| compound | space group | system | method | result |
|---|---|---|---|---|
| NbVO4 | Pmma, #51 | +1.5% uniaxial strain along [010] | DFT-PBE | electronic DOS in a window of about ±0.4 eV centered on the Fermi energy 0.414 states/eV per atom; spin polarization near EF 51.69 %; maximum atom-resolved spin moment 1.073 μB; E(ε) − E(0) 2.215 meV per atom; stress along the uniaxial loading direction (positive for tension) 2.558 GPa |
| ordered Sn0.25Si0.75 | P3m1, #156 | - | DFT-r2SCAN | electronic DOS in a window of about ±0.2 eV centered on the Fermi energy 0.057 states/eV per atom |